Calculated properties

## NiSe2(001) surface (space group I4_1/amd), 9.7 Å thick layer
r²SCAN results
electronic density of states near the Fermi level (within about 0.2 eV): 0.531 states/eV per atom

## Y2ScAlO6 (space group P2_1/c)
HSE06 results
theoretical width of the largest electronic gap close to EF: 6.335 eV
theoretical E_LUMO − E_HOMO: 6.335 eV

## Cd5Se2STe2 (space group Imm2)
PBEsol results
theoretical Eg: 0.2 eV

## CdHgV2O6 (space group P1)
r2SCAN+D3(BJ) results
formation energy: -2.0 eV per atom